DFT results

According to PBEsol, HgRhY2 [Fm-3m, No. 225] (wavelength: 633, thickness: 10) has a volume-normalized absorption cross-section of a small spherical particle in water, averaged over λ = 400–700 nm of 19.2 μm² per μm³, a volume-normalized absorption cross-section of a small spherical particle in water, averaged over λ = 700–1350 nm of 11.0 μm² per μm³ and an imaginary part of the interband dielectric function averaged over 800–2500 nm of 16.1.
At the r2SCAN level, ZrRhP [Pnma] shows a volume-normalized absorption cross-section of a small spherical particle in water, averaged over λ = 400–700 nm of 10.8 μm² per μm³.
At the r2SCAN level, Pt2SrGe2 [I4/mmm, No. 139] (wavelength: 633, thickness: 10) shows a volume-normalized absorption cross-section of a small spherical particle in water, averaged over λ = 400–700 nm of 25.9 μm² per μm³, a volume-normalized absorption cross-section of a small spherical particle in water, averaged over λ = 700–1350 nm of 8.2 μm² per μm³ and an imaginary part of the interband dielectric function averaged over 800–2500 nm of 22.1.
According to PBEsol, Sn3AuSb6 [R-3m, No. 166] (wavelength: 633, thickness: 10) has a volume-normalized absorption cross-section of a small spherical particle in water, averaged over λ = 400–700 nm of 4.3 μm² per μm³, a volume-normalized absorption cross-section of a small spherical particle in water, averaged over λ = 700–1350 nm of 1.0 μm² per μm³ and an imaginary part of the interband dielectric function averaged over 800–2500 nm of 80.7.
According to PBEsol, Tc3UC [Pm-3m, No. 221] (wavelength: 633, thickness: 10) has a volume-normalized absorption cross-section of a small spherical particle in water, averaged over λ = 400–700 nm of 9.4 μm² per μm³, a volume-normalized absorption cross-section of a small spherical particle in water, averaged over λ = 700–1350 nm of 2.7 μm² per μm³ and an imaginary part of the interband dielectric function averaged over 800–2500 nm of 58.3.
At the r2SCAN level, Sn3Pt2NiMg3 [I-4m2, No. 119] (wavelength: 633, thickness: 10) shows a volume-normalized absorption cross-section of a small spherical particle in water, averaged over λ = 400–700 nm of 37.7 μm² per μm³, a volume-normalized absorption cross-section of a small spherical particle in water, averaged over λ = 700–1350 nm of 2.5 μm² per μm³ and an imaginary part of the interband dielectric function averaged over 800–2500 nm of 25.5.
According to PBEsol, Al2Pd2Sr [I4/mmm, No. 139] (wavelength: 633, thickness: 10) has a volume-normalized absorption cross-section of a small spherical particle in water, averaged over λ = 400–700 nm of 35.5 μm² per μm³, a volume-normalized absorption cross-section of a small spherical particle in water, averaged over λ = 700–1350 nm of 2.5 μm² per μm³ and an imaginary part of the interband dielectric function averaged over 800–2500 nm of 38.6.
At the PBEsol level, Ga4NiLu [Cmcm, No. 63] (wavelength: 633, thickness: 10) shows a volume-normalized absorption cross-section of a small spherical particle in water, averaged over λ = 400–700 nm of 10.8 μm² per μm³, a volume-normalized absorption cross-section of a small spherical particle in water, averaged over λ = 700–1350 nm of 3.6 μm² per μm³ and an imaginary part of the interband dielectric function averaged over 800–2500 nm of 46.8.
At the PBEsol level, Au2Sb4Te3 [P-3m1] (wavelength: 633, thickness: 10) shows a volume-normalized absorption cross-section of a small spherical particle in water, averaged over λ = 400–700 nm of 5.1 μm² per μm³, a volume-normalized absorption cross-section of a small spherical particle in water, averaged over λ = 700–1350 nm of 1.0 μm² per μm³ and an imaginary part of the interband dielectric function averaged over 800–2500 nm of 104.6.
According to r2SCAN, SnGaIn3 [P21/m, No. 11] (wavelength: 633, thickness: 10) has a volume-normalized absorption cross-section of a small spherical particle in water, averaged over λ = 400–700 nm of 5.1 μm² per μm³, a volume-normalized absorption cross-section of a small spherical particle in water, averaged over λ = 700–1350 nm of 1.2 μm² per μm³ and an imaginary part of the interband dielectric function averaged over 800–2500 nm of 77.1.
According to PBEsol, Cd3Ag4Mg [R-3m, No. 166] (wavelength: 633, thickness: 10) has a volume-normalized absorption cross-section of a small spherical particle in water, averaged over λ = 400–700 nm of 12.7 μm² per μm³, a volume-normalized absorption cross-section of a small spherical particle in water, averaged over λ = 700–1350 nm of 2.6 μm² per μm³ and an imaginary part of the interband dielectric function averaged over 800–2500 nm of 24.5.
At the r2SCAN level, NbY4Te5 [I4/m, No. 87] (wavelength: 633, thickness: 10) shows a volume-normalized absorption cross-section of a small spherical particle in water, averaged over λ = 400–700 nm of 27.7 μm² per μm³, a volume-normalized absorption cross-section of a small spherical particle in water, averaged over λ = 700–1350 nm of 12.4 μm² per μm³ and an imaginary part of the interband dielectric function averaged over 800–2500 nm of 18.5.
According to r2SCAN, Zr4RuPt [I422] (wavelength: 633, thickness: 10) has a volume-normalized absorption cross-section of a small spherical particle in water, averaged over λ = 400–700 nm of 12.6 μm² per μm³, a volume-normalized absorption cross-section of a small spherical particle in water, averaged over λ = 700–1350 nm of 4.3 μm² per μm³ and an imaginary part of the interband dielectric function averaged over 800–2500 nm of 48.5.
At the PBEsol level, AuNiBa4 [Pmc21, No. 26] (wavelength: 633, thickness: 10) shows a volume-normalized absorption cross-section of a small spherical particle in water, averaged over λ = 400–700 nm of 33.1 μm² per μm³, a volume-normalized absorption cross-section of a small spherical particle in water, averaged over λ = 700–1350 nm of 7.5 μm² per μm³ and an imaginary part of the interband dielectric function averaged over 800–2500 nm of 28.7.
According to r2SCAN, In37Cd2Rh5 [P422, No. 89] (wavelength: 633, thickness: 10) has a volume-normalized absorption cross-section of a small spherical particle in water, averaged over λ = 400–700 nm of 11.0 μm² per μm³, a volume-normalized absorption cross-section of a small spherical particle in water, averaged over λ = 700–1350 nm of 2.7 μm² per μm³ and an imaginary part of the interband dielectric function averaged over 800–2500 nm of 73.7.
At the PBEsol level, Nb8HfC8 [P-31m, No. 162] (wavelength: 633, thickness: 10) shows a volume-normalized absorption cross-section of a small spherical particle in water, averaged over λ = 400–700 nm of 15.2 μm² per μm³, a volume-normalized absorption cross-section of a small spherical particle in water, averaged over λ = 700–1350 nm of 3.8 μm² per μm³ and an imaginary part of the interband dielectric function averaged over 800–2500 nm of 58.5.
According to PBEsol, MgRh4Ir4 [I4/mmm] (wavelength: 633, thickness: 10) has a volume-normalized absorption cross-section of a small spherical particle in water, averaged over λ = 400–700 nm of 8.3 μm² per μm³, a volume-normalized absorption cross-section of a small spherical particle in water, averaged over λ = 700–1350 nm of 1.9 μm² per μm³ and an imaginary part of the interband dielectric function averaged over 800–2500 nm of 118.3.
According to r2SCAN+rVV10, WC-type ZrTe has a volume-normalized absorption cross-section of a small spherical particle in water, averaged over λ = 400–700 nm of 12.9 μm² per μm³.
According to r2SCAN+rVV10, ZrTe5 [Cmcm] has a volume-normalized absorption cross-section of a small spherical particle in water, averaged over λ = 400–700 nm of 16.5 μm² per μm³.
According to PBEsol, Al2Ag [I4/mmm, No. 139] (wavelength: 4000, thickness: 10) has a volume-normalized absorption cross-section of a small spherical particle in water, averaged over λ = 400–700 nm of 6.3 μm² per μm³, a volume-normalized absorption cross-section of a small spherical particle in water, averaged over λ = 700–1350 nm of 1.7 μm² per μm³ and an imaginary part of the interband dielectric function averaged over 800–2500 nm of 27.4.
At the PBEsol level, Sn3GaAu4Sb [R3m, No. 160] (wavelength: 633, thickness: 10) shows a volume-normalized absorption cross-section of a small spherical particle in water, averaged over λ = 400–700 nm of 10.3 μm² per μm³, a volume-normalized absorption cross-section of a small spherical particle in water, averaged over λ = 700–1350 nm of 2.2 μm² per μm³ and an imaginary part of the interband dielectric function averaged over 800–2500 nm of 72.2.
According to PBEsol, IrCaSb [F-43m, No. 216] (wavelength: 633, thickness: 10) has a volume-normalized absorption cross-section of a small spherical particle in water, averaged over λ = 400–700 nm of 23.1 μm² per μm³, a volume-normalized absorption cross-section of a small spherical particle in water, averaged over λ = 700–1350 nm of 11.9 μm² per μm³ and an imaginary part of the interband dielectric function averaged over 800–2500 nm of 21.0.
According to r2SCAN, In7Nb2C [R-3m, No. 166] (wavelength: 1240, thickness: 10) has a volume-normalized absorption cross-section of a small spherical particle in water, averaged over λ = 400–700 nm of 7.0 μm² per μm³, a volume-normalized absorption cross-section of a small spherical particle in water, averaged over λ = 700–1350 nm of 1.8 μm² per μm³ and an imaginary part of the interband dielectric function averaged over 800–2500 nm of 93.8.